compound & symmetry & method & result \\
\hline
La₂Pd₄InAs₃ & P4̄m2 & r2SCAN & shortest Pd–As bond length 2.45 angstrom; shortest Pd–In bond length 2.68 angstrom; shortest La–As bond length 3.23 angstrom \\
CoNi2Sb6 & P-31m & r2SCAN & shortest Ni–Sb bond length 2.52 angstrom; shortest Co–Sb bond length 2.54 angstrom \\
NaLi2CoF6 & P1 & r²SCAN+U & shortest Co–F bond length 1.86 angstrom; shortest Li–F bond length 1.88 angstrom; shortest Na–F bond length 2.18 angstrom \\
YMn₂B₂ & I4/mmm & r2SCAN & first-neighbor distance r(B–B) 1.87 angstrom; shortest Mn–B bond length 2.31 angstrom; shortest Y–B bond length 2.73 angstrom \\